Relaxed structures from a DFT study of these cases:
- a C vacancy with 2 N in place of 2 Si beside it near the interface of SiO2 on the polar faces of 4H-SiC
- a C vacancy near the interface of SiO2 on the polar faces of 4H-SiC

They can include metastable forms and reference structures, such as a clean host or a free molecule. Learned potentials proposed many of the starting structures, and made any amorphous part.

A periodic cell (C90H8N2O63Si118, charge -1, net moment 1 μB), relaxed in HSE06:
281
Lattice="11.0972 0 0 -0.4268 11.089 0 -0.8096 0.6209 25.9901" pbc="T T T"
C 4.059 4.612 0.528
C 4.941 1.612 0.675
C 6.155 6.841 0.73
C 3.168 7.606 0.651
C 8.271 9.014 0.722
C 10.854 0.095 0.794
C 7.968 1.026 0.762
C 1.89 2.361 0.793
C 10.017 3.031 0.818
C 7.035 3.869 0.807
C 0.972 5.279 0.752
C 9.187 6.048 0.834
C 0.186 8.269 0.835
C 5.311 9.796 0.808
C 2.322 10.541 0.79
Si 2.754 5.833 1.202
Si 3.632 2.875 1.267
Si 5.737 5.106 1.323
Si 7.037 10.307 1.308
Si 1.463 0.642 1.416
Si 6.602 2.154 1.386
Si 0.609 3.558 1.42
Si 8.74 4.298 1.423
Si 7.855 7.302 1.374
Si 4.877 8.066 1.363
Si 1.898 8.799 1.377
Si 9.984 9.48 1.404
Si 4.04 11.022 1.394
Si 9.636 1.346 1.533
Si -0.222 6.562 1.471
C 2.756 5.826 3.147
C 3.626 2.876 3.189
C 5.731 5.088 3.219
C 4.881 8.051 3.243
C 7.039 10.292 3.22
C 1.475 0.646 3.288
C 6.6 2.127 3.265
C 0.619 3.587 3.29
C 8.738 4.333 3.291
C -0.215 6.548 3.32
C 7.88 7.296 3.254
C 1.913 8.786 3.259
C 10.005 9.5 3.281
C 4.043 11.014 3.268
C 9.608 1.367 3.363
Si 2.342 4.109 3.842
Si 6.176 0.409 3.9
Si 3.193 1.153 3.89
Si 8.301 2.61 3.928
Si 5.318 3.363 3.875
Si 10.444 4.82 3.929
Si 7.441 5.57 3.882
Si 4.454 6.317 3.854
Si 1.504 7.055 3.885
Si 9.587 7.782 3.913
Si 6.597 8.549 3.861
Si 3.613 9.288 3.902
Si 0.627 10.004 3.91
Si 8.733 10.728 3.927
Si 0.219 1.872 3.955
C 2.339 4.114 5.732
C 6.18 0.395 5.79
C 3.198 1.145 5.783
C 0.213 1.87 5.823
C 8.299 2.604 5.804
C 5.323 3.352 5.767
C 10.436 4.825 5.806
C 7.446 5.569 5.768
C 4.464 6.316 5.753
C 1.503 7.063 5.776
C 9.592 7.784 5.787
C 6.599 8.541 5.752
C 3.621 9.288 5.791
C 0.634 10.008 5.796
C 8.735 10.729 5.798
Si 1.502 0.642 6.442
Si 9.588 1.369 6.412
Si 6.588 2.11 6.439
Si 3.609 2.879 6.391
Si 0.646 3.607 6.406
Si 8.716 4.33 6.421
Si 5.738 5.077 6.395
Si 2.768 5.823 6.405
Si -0.208 6.558 6.397
Si 7.873 7.301 6.379
Si 4.894 8.043 6.396
Si 1.924 8.792 6.437
Si 10.025 9.508 6.419
Si 7.027 10.252 6.418
Si 4.053 11.009 6.455
C 3.589 2.893 8.232
C 7.874 7.3 8.244
C 1.512 0.643 8.322
C 9.588 1.361 8.275
C 6.586 2.08 8.331
C 0.643 3.608 8.272
C 8.704 4.319 8.315
C 5.735 5.068 8.273
C 2.763 5.83 8.29
C -0.202 6.564 8.264
C 4.903 8.037 8.28
C 1.935 8.809 8.334
C 10.034 9.51 8.291
C 7.037 10.247 8.298
C 4.077 11.005 8.358
Si 9.172 6.084 8.841
Si 7.897 0.867 8.949
Si 1.926 2.386 8.949
Si 10.047 3.075 8.866
Si 6.947 3.79 8.929
Si 4.025 4.575 8.938
Si 1.064 5.322 8.924
Si 6.177 6.791 8.9
Si 3.203 7.549 8.934
Si 0.226 8.286 8.922
Si 8.326 9.007 8.908
Si -0.633 11.24 8.925
Si 4.828 1.696 9.034
Si 5.35 9.746 8.954
Si 2.399 10.548 9.023
N 8.044 0.693 10.705
C 10.06 3.026 10.718
C 9.176 6.064 10.677
N 5.551 9.585 10.699
C 1.979 2.369 10.82
C 6.921 3.671 10.842
C 4.047 4.514 10.805
C 1.067 5.312 10.824
C 6.198 6.767 10.786
C 3.244 7.558 10.827
C 0.251 8.282 10.802
C 8.354 8.977 10.79
C -0.64 11.236 10.803
C 2.452 10.606 10.961
Si 8.742 4.279 11.101
Si 7.068 10.221 11.341
Si 1.486 0.694 11.436
Si 9.57 1.346 11.401
Si 3.964 2.451 11.4
Si 5.694 5.064 11.408
Si 2.804 5.77 11.443
Si -0.231 6.533 11.399
Si 7.908 7.25 11.381
Si 4.961 8.063 11.414
Si 1.964 8.822 11.444
Si 10.052 9.51 11.389
Si 0.672 3.564 11.453
C 3.882 0.359 11.823
C 6.195 2.764 11.764
C 8.745 4.368 12.81
C 6.585 2.314 13.138
C 6.978 10.325 13.216
C 1.425 0.687 13.292
C 5.787 5.122 13.277
C 2.783 5.857 13.347
C -0.287 6.529 13.296
C 7.891 7.276 13.271
C 4.914 8.1 13.349
C 1.86 8.795 13.301
C 9.997 9.553 13.253
C 3.905 11.037 13.265
C 9.539 1.446 13.368
C 0.558 3.615 13.405
C 3.58 2.913 13.51
Si 6.078 0.515 13.736
Si 8.34 2.892 13.799
Si 10.199 4.789 13.838
Si 7.62 5.446 13.783
Si 9.587 7.812 13.829
Si 4.539 6.341 13.895
Si 1.422 7.064 13.881
Si 6.647 8.561 13.903
Si 0.592 10.051 13.884
Si 8.691 10.785 13.868
Si 3.109 1.189 13.976
Si 0.181 1.871 13.978
Si 5.273 3.467 13.957
Si 2.263 4.174 14.015
Si 3.536 9.259 13.967
C 8.698 4.392 15.112
H 1.255 7.136 15.327
O 6.047 0.637 15.379
O 4.789 6.221 15.528
O 9.517 7.952 15.46
O 6.973 8.606 15.535
O 0.622 10.196 15.536
O 8.69 10.539 15.502
O 2.895 1.016 15.614
O 0.348 1.641 15.648
O 5.577 3.679 15.577
O 1.968 4.503 15.638
O 3.353 8.991 15.607
Si 8.47 9.031 16.077
Si 1.466 0.538 16.209
H 8.665 4.406 16.197
Si 5.195 4.968 16.48
Si 6.184 0.81 16.977
Si 2.399 5.168 17.048
O 2.44 6.784 17.047
H 10.36 1.761 17.059
Si 3.067 8.28 17.05
O 7.435 1.787 17.266
O 3.884 4.606 17.355
O 6.262 5.355 17.628
O 8.756 8.987 17.646
O 6.001 10.43 17.64
O 4.875 1.504 17.656
O 4.508 8.205 17.766
O 1.152 11.502 17.818
O 9.988 1.58 17.934
O 2.072 9.125 18.013
O 1.519 4.651 18.309
Si 8.566 2.169 18.351
O 8.657 3.792 18.497
Si 5.572 9.134 18.52
O 8.923 6.502 18.672
Si 8.38 8.02 18.878
Si 1.467 10.328 18.908
O 6.772 8.141 18.951
Si 4.547 2.26 19.054
O 2.987 2.649 19.212
Si 5.857 5.083 19.209
O 5.483 3.522 19.336
Si 8.663 5.098 19.455
Si 1.887 3.749 19.612
H 4.798 5.96 19.7
O 0.086 9.996 19.672
O 8.145 1.461 19.75
O 4.925 9.671 19.885
O 0.528 3.045 20.142
O 7.192 5.276 20.109
O 2.525 10.674 20.111
O 4.944 1.227 20.221
O 9.031 8.605 20.222
O 9.762 4.867 20.612
Si 4.075 10.822 20.599
Si 10.08 9.68 20.803
O 2.438 4.665 20.865
Si 8.667 1.17 21.245
Si -0.522 3.615 21.246
O 9.239 10.979 21.282
O 9.546 2.464 21.691
O 1.061 6.698 21.775
O -0.281 8.99 22.073
O 7.355 0.954 22.194
Si 1.657 5.239 22.169
O 4.531 10.716 22.154
O 0.402 4.219 22.454
Si 0.189 7.625 22.774
Si 5.63 11.527 23.043
O 9.98 6.766 23.24
O 2.531 5.463 23.515
O 5.224 1.544 23.851
O 8.841 4.44 24.145
O 1.145 7.921 24.053
O 9.757 2.012 24.343
O 4.126 3.679 24.258
O 5.066 5.978 24.337
O 3.932 8.17 24.299
O 6.673 8.226 24.324
O 6.169 10.622 24.256
O 2.631 1.567 24.402
O 2.387 10.106 24.368
O 8.711 10.363 24.372
O 0.004 11.233 24.371
Si 9.6 5.855 24.512
Si 3.674 5.152 24.63
Si 4.088 2.182 24.781
Si 2.438 8.551 24.794
Si 5.312 7.496 24.857
Si 7.309 9.662 24.855
Si 1.503 11.308 24.942
Si 9.634 11.613 24.923
Si 8.802 3.1 25.087
O -0.089 5.652 25.328
O 7.453 2.119 25.374
O 8.561 6.74 25.391
H 0.999 2.99 25.689
H 6.255 4.474 25.704
H -0.64 8.841 25.731
H 4.475 10.43 25.705

A periodic cell (C90H8N2O63Si118, charge -2), relaxed in HSE06:
281
Lattice="11.0972 0 0 -0.4268 11.089 0 -0.8096 0.6209 25.9901" pbc="T T T"
C 4.068 4.617 0.522
C 3.177 7.61 0.645
C 4.953 1.618 0.672
C 0.983 5.286 0.746
C 6.165 6.846 0.721
C 8.283 9.022 0.713
C 10.866 0.104 0.79
C 7.981 1.034 0.758
C 1.903 2.366 0.789
C 10.032 3.039 0.814
C 7.048 3.876 0.799
C 9.199 6.056 0.825
C 0.197 8.278 0.827
C 5.322 9.805 0.801
C 2.333 10.548 0.788
Si 2.764 5.835 1.203
Si 3.643 2.88 1.268
Si 5.748 5.111 1.319
Si 7.049 10.315 1.305
Si 1.476 0.648 1.417
Si 6.615 2.162 1.384
Si 0.625 3.565 1.42
Si 8.753 4.306 1.42
Si 7.867 7.309 1.368
Si 4.888 8.073 1.356
Si 1.909 8.805 1.376
Si 9.995 9.488 1.402
Si 4.052 11.029 1.395
Si 9.649 1.355 1.532
Si -0.211 6.572 1.465
C 2.767 5.827 3.146
C 3.64 2.88 3.188
C 5.743 5.094 3.212
C 7.894 7.305 3.242
C 4.894 8.059 3.231
C 7.053 10.3 3.212
C 1.49 0.653 3.289
C 6.612 2.136 3.259
C 0.641 3.595 3.288
C 8.755 4.34 3.284
C -0.201 6.559 3.31
C 1.926 8.792 3.257
C 10.018 9.508 3.276
C 4.055 11.021 3.267
C 9.622 1.376 3.359
Si 4.466 6.328 3.847
Si 6.191 0.416 3.898
Si 3.208 1.161 3.898
Si 8.311 2.617 3.929
Si 5.329 3.368 3.879
Si 2.365 4.108 3.859
Si 10.466 4.83 3.92
Si 7.455 5.58 3.877
Si 1.518 7.059 3.885
Si 9.599 7.79 3.914
Si 6.611 8.555 3.858
Si 3.628 9.294 3.899
Si 0.638 10.012 3.913
Si 8.746 10.737 3.928
Si 0.232 1.881 3.955
C 4.473 6.33 5.733
C 6.614 8.546 5.742
C 6.193 0.4 5.778
C 3.214 1.151 5.798
C 0.229 1.883 5.816
C 8.305 2.612 5.799
C 5.332 3.358 5.766
C 2.372 4.105 5.766
C 10.468 4.836 5.782
C 7.461 5.578 5.752
C 1.52 7.064 5.774
C 9.606 7.793 5.784
C 3.635 9.291 5.787
C 0.646 10.017 5.798
C 8.748 10.74 5.793
Si 1.507 0.655 6.445
Si 9.599 1.384 6.417
Si 3.645 2.869 6.442
Si 0.661 3.616 6.414
Si 8.749 4.343 6.399
Si 5.746 5.095 6.381
Si 2.791 5.829 6.415
Si -0.195 6.566 6.4
Si 7.885 7.305 6.39
Si 4.915 8.046 6.398
Si 1.936 8.794 6.429
Si 10.03 9.519 6.427
Si 7.04 10.257 6.423
Si 4.076 11.006 6.442
Si 6.591 2.115 6.452
C 8.76 4.339 8.239
C 5.734 5.093 8.227
C 7.888 7.307 8.249
C 1.512 0.662 8.329
C 9.604 1.388 8.257
C 6.573 2.097 8.335
C 3.644 2.849 8.348
C 0.667 3.624 8.278
C 2.789 5.828 8.302
C -0.184 6.579 8.262
C 4.921 8.039 8.278
C 1.943 8.808 8.321
C 10.038 9.527 8.293
C 7.044 10.254 8.28
C 4.089 10.98 8.347
Si 10.047 3.098 8.874
Si 7.013 3.858 8.894
Si 4.077 4.587 8.946
Si 1.077 5.343 8.933
Si 9.184 6.085 8.857
Si 6.196 6.785 8.923
Si 3.227 7.557 8.932
Si 0.225 8.302 8.923
Si 8.323 9.026 8.929
Si -0.654 11.265 8.935
Si 7.906 0.893 8.986
Si 1.922 2.404 8.965
Si 5.385 9.736 8.96
Si 2.388 10.543 8.966
Si 4.88 1.583 9.06
C 7.033 3.989 10.628
C 10.062 3.09 10.723
C 9.229 6.11 10.688
N 5.517 9.621 10.71
C 8.007 0.765 10.756
C 4.084 4.567 10.843
C 1.09 5.356 10.829
C 6.18 6.814 10.808
C 3.254 7.587 10.823
C 0.262 8.331 10.797
C 8.346 8.983 10.803
C -0.615 11.269 10.808
N 4.491 1.404 10.92
C 1.907 2.44 10.86
C 2.506 10.591 10.902
Si 8.7 4.33 11.106
Si 1.455 0.728 11.439
Si 9.526 1.42 11.446
Si 5.849 5.04 11.411
Si -0.221 6.582 11.398
Si 7.919 7.26 11.385
Si 4.982 8.09 11.416
Si 1.963 8.82 11.44
Si 10.033 9.545 11.392
Si 7.063 10.272 11.378
Si 0.587 3.642 11.473
Si 2.81 5.838 11.458
Si 3.603 2.893 11.552
C 3.61 11.336 11.572
C 8.747 4.346 12.833
C 3.95 11.111 13.086
C 1.454 0.708 13.277
C 5.829 5.111 13.311
C -0.269 6.555 13.288
C 7.91 7.281 13.279
C 4.928 8.122 13.347
C 1.872 8.821 13.289
C 10.01 9.575 13.26
C 6.995 10.291 13.269
C 9.574 1.472 13.427
C 0.572 3.655 13.424
C 2.8 5.889 13.355
C 3.591 2.954 13.474
C 6.646 2.216 13.744
Si 6.158 0.519 13.843
Si 7.658 5.45 13.809
Si 9.599 7.826 13.83
Si 3.131 1.209 13.927
Si 8.311 2.887 13.887
Si 10.188 4.815 13.853
Si 4.576 6.351 13.898
Si 1.425 7.092 13.874
Si 6.673 8.56 13.92
Si 3.554 9.28 13.931
Si 0.596 10.067 13.875
Si 8.695 10.805 13.892
Si 0.19 1.904 13.985
Si 5.392 3.431 14.035
Si 2.258 4.228 14.04
C 8.772 4.474 15.154
H 1.262 7.176 15.315
O 4.75 6.325 15.549
O 9.551 7.965 15.466
O 0.651 10.226 15.526
O 8.7 10.521 15.533
O 5.406 11.272 15.468
O 2.967 0.99 15.551
O 6.984 8.556 15.562
O 3.342 9.024 15.579
O 0.435 1.688 15.652
O 5.333 3.773 15.671
O 2.035 4.521 15.671
Si 8.471 9.008 16.086
Si 1.524 0.561 16.185
H 8.776 4.561 16.236
Si 5.123 5.093 16.537
Si 6.117 0.648 16.978
H 10.332 1.726 17.011
Si 3.062 8.311 17.023
Si 2.356 5.24 17.088
O 2.331 6.855 17.051
O 7.358 1.673 17.202
O 3.849 4.814 17.503
O 4.821 1.39 17.65
O 6.237 5.423 17.667
O 8.71 8.931 17.665
O 1.621 0.457 17.799
O 4.494 8.169 17.757
O 6.022 10.373 17.811
O 9.93 1.527 17.867
O 2.112 9.187 18.006
Si 8.494 2.096 18.27
O 1.464 4.654 18.315
O 8.586 3.721 18.44
Si 5.538 9.053 18.597
O 8.882 6.435 18.654
Si 8.35 7.953 18.886
Si 1.467 10.364 18.894
Si 4.548 2.202 19.02
O 6.744 8.074 19.049
O 3.001 2.649 19.176
Si 5.845 5.036 19.223
O 5.505 3.458 19.251
Si 8.635 5.015 19.41
Si 1.888 3.729 19.588
O 0.068 10.005 19.619
O 8.118 1.413 19.702
H 4.801 5.865 19.817
O 4.815 9.559 19.945
O 0.555 2.98 20.128
O 7.191 5.183 20.123
O 2.48 10.703 20.139
O 4.943 1.183 20.207
O 9.065 8.524 20.211
O 9.767 4.787 20.538
Si 4.041 10.793 20.612
Si 10.08 9.645 20.758
O 2.433 4.636 20.853
Si 8.649 1.127 21.191
Si -0.519 3.556 21.205
O 9.204 10.922 21.236
O 9.549 2.404 21.65
O 1.063 6.672 21.763
O -0.251 8.983 22.033
O 7.345 0.931 22.16
Si 1.645 5.207 22.154
O 4.507 10.718 22.168
O 0.384 4.189 22.42
Si 0.204 7.621 22.751
Si 5.627 11.523 23.031
O 9.991 6.773 23.23
O 2.517 5.428 23.506
O 5.241 1.55 23.848
O 1.162 7.922 24.029
O 8.852 4.448 24.14
O 6.178 10.625 24.244
O 9.771 2.023 24.336
O 4.148 3.683 24.257
O 5.057 5.989 24.321
O 3.941 8.184 24.293
O 6.68 8.231 24.317
O 2.647 1.572 24.399
O 2.389 10.111 24.365
O 8.72 10.374 24.366
O 0.014 11.244 24.366
Si 9.612 5.864 24.504
Si 3.672 5.151 24.621
Si 4.104 2.186 24.78
Si 5.317 7.503 24.849
Si 2.445 8.556 24.788
Si 7.318 9.669 24.848
Si 1.512 11.317 24.942
Si 9.644 11.623 24.919
Si 8.817 3.109 25.085
O -0.077 5.662 25.321
O 7.469 2.127 25.37
O 8.573 6.749 25.382
H 1.012 2.994 25.686
H 6.268 4.481 25.696
H -0.627 8.853 25.724
H 4.484 10.443 25.698

A periodic cell (C90H8N2O63Si118, charge -3, net moment 1 μB), relaxed in HSE06:
281
Lattice="11.0972 0 0 -0.4268 11.089 0 -0.8096 0.6209 25.9901" pbc="T T T"
C 4.068 4.616 0.52
C 3.177 7.609 0.644
C 4.954 1.617 0.671
C 0.984 5.285 0.745
C 6.165 6.846 0.719
C 8.283 9.022 0.712
C 10.867 0.103 0.789
C 7.981 1.035 0.756
C 1.904 2.365 0.787
C 10.034 3.039 0.812
C 7.048 3.876 0.797
C 9.2 6.056 0.822
C 0.198 8.277 0.825
C 5.322 9.804 0.799
C 2.334 10.548 0.787
Si 2.764 5.835 1.206
Si 3.643 2.879 1.271
Si 5.749 5.111 1.321
Si 7.049 10.315 1.308
Si 1.477 0.648 1.42
Si 6.616 2.162 1.386
Si 0.626 3.565 1.422
Si 8.753 4.306 1.421
Si 7.868 7.309 1.37
Si 4.889 8.073 1.359
Si 1.909 8.805 1.379
Si 9.996 9.488 1.405
Si 4.053 11.029 1.398
Si 9.649 1.355 1.533
Si -0.21 6.572 1.465
C 2.768 5.826 3.144
C 3.641 2.879 3.186
C 5.743 5.094 3.209
C 7.895 7.305 3.24
C 4.894 8.059 3.23
C 7.053 10.3 3.211
C 1.491 0.653 3.287
C 6.612 2.135 3.257
C 0.642 3.594 3.286
C 8.755 4.34 3.28
C -0.201 6.559 3.307
C 1.926 8.792 3.256
C 10.018 9.508 3.275
C 4.055 11.021 3.265
C 9.622 1.376 3.356
Si 4.466 6.327 3.849
Si 6.19 0.415 3.903
Si 3.209 1.161 3.905
Si 8.312 2.617 3.931
Si 5.328 3.368 3.883
Si 2.365 4.107 3.863
Si 10.467 4.83 3.922
Si 7.456 5.58 3.879
Si 1.517 7.059 3.887
Si 9.599 7.79 3.917
Si 6.611 8.554 3.862
Si 3.629 9.295 3.905
Si 0.638 10.012 3.917
Si 8.746 10.737 3.931
Si 0.233 1.881 3.959
C 7.461 5.578 5.749
C 4.472 6.33 5.73
C 6.614 8.545 5.74
C 6.192 0.4 5.777
C 3.215 1.15 5.798
C 0.229 1.882 5.814
C 8.307 2.612 5.794
C 5.332 3.358 5.763
C 2.373 4.104 5.764
C 10.469 4.836 5.779
C 1.519 7.064 5.77
C 9.605 7.793 5.783
C 3.635 9.292 5.787
C 0.645 10.017 5.796
C 8.748 10.74 5.79
Si 9.6 1.385 6.421
Si 0.662 3.615 6.418
Si 8.75 4.343 6.4
Si 5.745 5.093 6.383
Si 2.79 5.829 6.418
Si -0.195 6.566 6.404
Si 7.884 7.306 6.394
Si 4.913 8.046 6.402
Si 1.935 8.794 6.434
Si 10.03 9.52 6.432
Si 7.039 10.258 6.427
Si 1.508 0.655 6.455
Si 6.593 2.116 6.456
Si 3.647 2.867 6.454
Si 4.075 11.008 6.459
C 8.762 4.341 8.235
C 5.733 5.093 8.223
C 7.886 7.308 8.249
C 1.513 0.658 8.329
C 9.603 1.387 8.256
C 6.578 2.1 8.324
C 3.649 2.847 8.347
C 0.667 3.622 8.276
C 2.787 5.828 8.298
C -0.186 6.578 8.26
C 4.92 8.036 8.275
C 1.941 8.806 8.314
C 10.037 9.528 8.293
C 7.044 10.254 8.276
C 4.091 10.983 8.357
Si 10.047 3.097 8.875
Si 7.013 3.854 8.89
Si 4.074 4.584 8.948
Si 1.077 5.341 8.934
Si 9.183 6.085 8.858
Si 6.194 6.783 8.926
Si 3.223 7.559 8.934
Si 0.227 8.303 8.924
Si 8.322 9.028 8.934
Si -0.654 11.267 8.946
Si 7.901 0.895 8.987
Si 1.925 2.4 8.973
Si 5.384 9.736 8.964
Si 2.39 10.539 8.993
Si 4.897 1.586 9.104
C 7.031 3.991 10.621
C 10.053 3.091 10.719
C 9.229 6.109 10.688
N 5.54 9.593 10.696
C 7.989 0.766 10.753
C 4.073 4.571 10.837
C 1.086 5.356 10.827
C 6.179 6.805 10.807
C 3.25 7.591 10.82
C 0.261 8.332 10.795
C 8.349 8.981 10.804
C -0.634 11.279 10.812
N 4.506 1.462 10.884
C 1.884 2.437 10.86
C 2.443 10.613 10.906
Si 8.696 4.327 11.104
Si 1.464 0.703 11.434
Si 9.518 1.411 11.436
Si 5.839 5.031 11.405
Si -0.22 6.584 11.394
Si 7.917 7.258 11.383
Si 4.982 8.086 11.411
Si 1.964 8.845 11.428
Si 10.035 9.551 11.391
Si 7.058 10.27 11.374
Si 3.598 2.866 11.521
Si 0.582 3.635 11.47
Si 2.811 5.839 11.451
C 4.01 0.283 11.603
C 8.745 4.341 12.832
C 3.963 11.106 13.138
C 1.449 0.704 13.283
C 5.829 5.101 13.307
C 2.801 5.885 13.35
C -0.266 6.553 13.285
C 7.913 7.275 13.277
C 4.932 8.11 13.343
C 1.884 8.824 13.284
C 10.016 9.571 13.262
C 7.002 10.283 13.268
C 9.57 1.468 13.421
C 0.569 3.652 13.424
C 3.59 2.95 13.456
Si 6.151 0.498 13.846
C 6.645 2.202 13.755
Si 10.189 4.812 13.848
Si 7.656 5.444 13.804
Si 9.603 7.824 13.825
Si 3.143 1.194 13.918
Si 8.306 2.877 13.882
Si 4.576 6.344 13.886
Si 1.434 7.096 13.863
Si 6.675 8.555 13.912
Si 3.573 9.296 13.919
Si 0.606 10.069 13.873
Si 8.698 10.8 13.885
Si 0.188 1.896 13.977
Si 5.383 3.415 14.02
Si 2.266 4.216 14.023
C 8.772 4.475 15.15
H 1.27 7.176 15.307
O 4.749 6.319 15.545
O 9.552 7.959 15.465
O 0.662 10.224 15.53
O 8.702 10.518 15.532
O 5.432 11.257 15.488
O 2.948 1.036 15.563
O 6.985 8.549 15.56
O 3.354 9.025 15.578
O 0.406 1.68 15.656
O 5.327 3.762 15.665
O 2.046 4.518 15.664
Si 8.472 9.005 16.075
Si 1.519 0.571 16.175
H 8.778 4.567 16.232
Si 5.125 5.083 16.523
Si 6.129 0.647 16.985
H 10.336 1.706 17.002
Si 3.07 8.313 17.012
Si 2.366 5.239 17.074
O 2.343 6.855 17.055
O 7.36 1.682 17.215
O 3.857 4.812 17.505
O 4.828 1.385 17.66
O 6.241 5.414 17.657
O 8.709 8.929 17.66
O 1.614 0.457 17.797
O 4.5 8.175 17.76
O 6.037 10.382 17.839
O 9.938 1.533 17.869
O 2.12 9.184 18.007
Si 8.504 2.1 18.27
O 1.472 4.656 18.308
O 8.596 3.724 18.449
Si 5.542 9.055 18.601
O 8.887 6.437 18.66
Si 8.352 7.956 18.881
Si 1.471 10.365 18.882
Si 4.551 2.202 19.021
O 6.747 8.072 19.057
O 3.003 2.647 19.183
Si 5.842 5.037 19.211
O 5.504 3.459 19.26
Si 8.633 5.019 19.413
Si 1.891 3.734 19.579
O 0.076 10.004 19.621
O 8.128 1.419 19.706
H 4.802 5.87 19.805
O 4.818 9.555 19.954
O 0.554 2.991 20.125
O 7.186 5.187 20.118
O 2.482 10.705 20.134
O 4.944 1.186 20.215
O 9.067 8.528 20.207
O 9.76 4.791 20.55
Si 4.042 10.793 20.61
Si 10.085 9.646 20.754
O 2.435 4.638 20.85
Si 8.656 1.128 21.192
Si -0.518 3.56 21.204
O 9.21 10.922 21.239
O 9.558 2.403 21.655
O 1.064 6.672 21.762
O -0.251 8.982 22.033
O 7.349 0.932 22.161
Si 1.649 5.207 22.151
O 4.507 10.72 22.169
O 0.388 4.19 22.42
Si 0.205 7.621 22.751
Si 5.629 11.525 23.029
O 9.992 6.771 23.228
O 2.521 5.429 23.503
O 5.243 1.553 23.846
O 1.164 7.92 24.027
O 8.854 4.446 24.137
O 6.179 10.626 24.242
O 9.772 2.022 24.336
O 4.146 3.683 24.255
O 5.057 5.99 24.318
O 3.94 8.183 24.292
O 6.679 8.232 24.315
O 2.65 1.569 24.396
O 2.386 10.109 24.363
O 8.72 10.375 24.364
O 0.015 11.245 24.365
Si 9.612 5.862 24.504
Si 3.673 5.151 24.623
Si 4.106 2.186 24.781
Si 2.445 8.555 24.79
Si 7.318 9.67 24.85
Si 5.317 7.503 24.851
Si 1.513 11.316 24.944
Si 9.645 11.623 24.922
Si 8.818 3.108 25.086
O -0.076 5.663 25.318
O 7.47 2.127 25.367
O 8.571 6.747 25.378
H 1.012 2.993 25.684
H 6.269 4.48 25.694
H -0.626 8.854 25.722
H 4.485 10.443 25.697
